Computed values

| crystal | symmetry | case | method | remark | result |
|---|---|---|---|---|---|
| CaZnMnN2 | P3m1 | (01-12) surface | DFT-r2SCAN | may be polar | γ_surf 1.18 J/m^2 |
| CoIn2Te4 | Cm | - | DFT-r2SCAN | - | D_calc 5.63 g/cm^3; signed distance to the hull of all other phases (positive above) 56 meV atom⁻¹; atomisation energy per atom 2.96 eV per atom |
| RhPd2 | P-3m1 | - | DFT-r2SCAN | - | formation energy from the elements 0.03 eV per atom |
| MgB2O4 | Cmce | - | DFT-r2SCAN | - | B0 161 GPa |
| LiCrB2O5(OH) | P-1, triclinic | - | r2SCAN+U | the magnetic order is undecided | net magnetization 0.18 μB per atom |
| Fe4Rh3Pd | Im-3m, cubic | - | DFT-r2SCAN | - | net magnetization 2.07 μB per atom |
| Y2TiO5 | C2/m, monoclinic | - | DFT-r2SCAN | - | formation energy from the elements -3.73 eV per atom |
| PdSnGe | Pmn21, orthorhombic | - | DFT-PBEsol | - | V/N 19.7 Å³/atom |
| Cu2Au4O3 | P-3m1, trigonal | - | DFT-r2SCAN | - | formation energy from the elements -0.35 eV per atom |
| Nb4VTe4 | P2/m | - | DFT-r2SCAN | - | calculated band-gap energy 0.00 eV |
| Zr2P4O11F6 | C2/m | (100) surface | r2SCAN+rVV10 | - | γ_surf 0.14 J/m^2 |
| La2FeVO6 | P-1, triclinic | - | r2SCAN+U | - | formation energy from the elements -3.03 eV per atom |